Calculated properties

With r2SCAN+rVV10 with HSE06 band edges, we obtain for Sb₂Se₃ (100) covered by tetragonal YSi₂ (001) (remark: this method failed a lab check: a barrier's change between two metals on one substrate) an n-type barrier height of 0.68 eV and a p-type barrier height of 0.67 eV.